Calculated properties

[PBE+D3(BJ)] trigonal W4S3Se5 [P3m1], P3m1 order with 15% unlike pairs: energy per atom referenced to the P3m1-ordered phase with 30% unlike pairs = 2.146 meV per atom
[PET-OMat-S (machine-learned potential)] monoclinic CoPdGe2 [P2_1]: bulk modulus B_0 = 106 GPa